low-density a-InGaZnO$_4$ (ρ = 4.75 g/cm³), Zn atom (bonded to 4 O at 1.91 to 2.32 Å), defect-free, melt-quenched sample 3
functional: HSE06 on r2SCAN geometries
remark: such values missed their lab check; a learned potential made the glass
⁶⁷Zn quadrupole coupling constant (C_Q): 35.5 MHz